Simulation summary

Q: What does r²SCAN + defect scattering theory give for NiSi₂ (nickel disilicide) [Fm3̄m] (remark: not checked against measurements; this defect holds the excess only above a site fraction of about 8e-03 at 400 °C; the real crystal may never be dilute in its defects)?
A: The residual resistivity per at.% excess Ni in the dilute limit, with Ni_Si antisite defects is 14.3 μΩ·cm.

Q: What does r²SCAN + defect scattering theory give for NiSi (nickel monosilicide) [Pnma] (remark: not checked against measurements; this defect holds the excess only below a site fraction of about 2e-08 at 400 °C)?
A: The Δρ_0 per at.% excess Ni, Si-vacancy-compensated, dilute limit is 26.2 μΩ·cm.